We ran r²SCAN on LaPtAuGa2 (P4/nmm) and found that its La 5d orbital occupancy per atom is 2.0, its occupied La 5d band centre relative to EF is -2.70 eV, its La 4f orbital occupancy per atom is 0.2, its occupied La 4f band centre relative to EF is -2.05 eV, its Pt 5d orbital occupancy per atom is 9.0 and its occupied Pt 5d band centre relative to EF is -3.54 eV.
We ran r²SCAN on Sr2Pd6SnB (R-3m) and found that its N(EF) with SOC is 0.39 per eV per atom.
We ran HSE06 on tin tetrachloride (P2_1/c) and found that its calculated direct gap Eg^dir is 4.67 eV, its calculated fundamental gap including spin–orbit effects is 4.65 eV and its calculated min. direct gap (incl. SOC) is 4.65 eV.
We ran r²SCAN on LaPt2Ag2 (I4/mmm) and found that its La 5d orbital occupancy per atom is 1.9, its occupied La 5d band centre relative to EF is -3.14 eV, its La 4f orbital occupancy per atom is 0.2, its occupied La 4f band centre relative to EF is -2.36 eV, its Pt 5d orbital occupancy per atom is 9.1 and its occupied Pt 5d band centre relative to EF is -2.90 eV.
When CoN2F2 (P-3m1) is calculated with r2SCAN+rVV10, the maximum sphere-projected spin moment is 2.62 Bohr magnetons.
We ran r²SCAN on GdIr3B2 (P6/mmm) and found that its bulk resistivity times mean free path along the axis where the product is largest is 25.6 ×10⁻¹⁶ Ω m² and its current spin polarisation P is 28 %.
We ran r²SCAN on AgAu6In2 (P4_2/mnm) and found that its E_f is -0.13 eV atom⁻¹.
We ran r²SCAN on Y2IrIn8 (P4/mmm) and found that its minimum Ir–In interatomic distance is 2.75 Å, its closest In–In contact distance is 2.97 Å and its minimum Y–In interatomic distance is 3.22 Å.
When Cs2PbMgBr6 (Fm-3m) is calculated with r2SCAN+rVV10, the energy above the convex hull is 27 meV per atom, the cohesive energy of the solid is 3.21 eV atom⁻¹, the density is 4.61 g/cc and the formation energy with SOC is -1.642 eV atom⁻¹.
When LaAu2Bi (P6_3/mmc) is calculated with r2SCAN+rVV10, the interband ε2 at 3 eV is 14 and the interband ε2 at 5 eV is 7.3.
We ran r2SCAN+rVV10 on C2H2N4O12 (P2_1/c) and found that its C 2p orbital occupancy per atom is 2.3, its normalized first moment of the occupied C 2p projected density of states about the VBM is -5.86 eV, its H 1s orbital occupancy per atom is 0.7, its normalized first moment of the occupied H 1s projected density of states about the VBM is -5.08 eV, its N 2p orbital occupancy per atom is 2.0 and its normalized first moment of the occupied N 2p projected density of states about the VBM is -7.45 eV.
We ran r²SCAN on Sr11Ir4O24 (I4_1/a) and found that its DOS at EF is 0.35 per eV per atom.
When YRh4Ga3 (R-3m) is calculated with r²SCAN, the Drude plasma frequency is 4.05 eV, the square root of the mean-square Fermi velocity is 6.24 ×10⁵ m/s, the ρλ is 20.4 ×10⁻¹⁶ Ω m², the min. plasma freq. is 2.64 eV, the plasma frequency along the direction where it is highest is 4.59 eV and the ρ0λ along the best axis is 16.1 ×10⁻¹⁶ Ω m².
We ran r²SCAN on Hf4CuN2 (Cmcm) and found that its DOS at EF is 0.36 per eV per atom.
We ran r2SCAN shifted to the HSE06 gap on ZnAu2O4 (I4_1/amd) and found that its calculated absorption onset relative to the band gap is 0.65 eV, its absorption threshold for vertical transitions at α = 10 μm⁻¹ is 3.63 eV, its α_dir(589 nm) is 0.00 per μm and its ideal solar cell efficiency for a 0.5 μm thick absorber with direct absorption only is 2.4 %.
We ran r²SCAN on thallium dihydrogen phosphate (P2_1/c) and found that its mean Tl Bader volume is 30.6 Å3, its mean H Bader volume is 1.1 Å3, its mean P Bader volume is 2.9 Å3 and its mean O Bader volume is 16.7 Å3.